formula, space group, system, theory, remark, result
Pd₂AgZn, P4/mmm, "neutral silver vacancy defect, 32-atom cell, chemical potentials of the pure elements", optB86b-vdW, doubtful: it includes the strain energy of another functional's geometry, defect formation energy 1.6 eV
Zr₃TaC₂N₂, R3̄m, "neutral tantalum vacancy defect, 32-atom supercell", r²SCAN, -, average DOS within approximately ±0.4 eV of the Fermi level 0.239 states/eV per atom
Ta₂NbW₅Ge₂Si₁₄, Amm2, closely spaced dopants, r²SCAN, -, closest separation of the Nb atom pair 4.591 Å
Nb₂Mo₃Se₁₀, Cm, "two-dimensional crystal, layer count 1", rVV10, -, energy of cleavage 0.5 J m-2